When Pnma NiSi(001) on I-42d CuGaTe2(110) is calculated with r2SCAN+rVV10 with HSE06 band edges (remark: this method failed a lab check: a barrier's change between two metals on one substrate), the Schottky barrier height for electrons is 0.742 eV and the Schottky barrier height for holes is 0.457 eV. When 1L-InSe supported on Ta(111) is calculated with r2SCAN+rVV10 with HSE06 band edges (remark: the sheet didn't stay whole; this method failed a lab check: a barrier's change between two contacts, against spectra), the Schottky barrier height for electrons is 1.10 eV and the Schottky barrier height for holes is 1.31 eV.